compound	symmetry	functional	density of states N(E) averaged over approximately EF ± 0.4 eV [states/eV per atom]
Sr8Pd5Au	I-4	GAM	0.502